Formula & Symmetry & Functional & Remark & Mixing energy relative to Ga$_{6}$N$_{2}$P$_{3}$As and Al$_{6}$N$_{2}$P$_{3}$As in the Cm structure [meV/atom] \\
\hline
Al3Ga3N2P3As & Cm & HSE06 & doubtful: it includes the strain energy of another functional's geometry & 8.478 \\